{"compound": "tetragonal AgInSe₂(110) with a face-centered cubic Au(100) overlayer", "method": "r2SCAN+rVV10", "remark": "this method failed a lab check: work of separation", "W_sep [J m-2]": 1.10}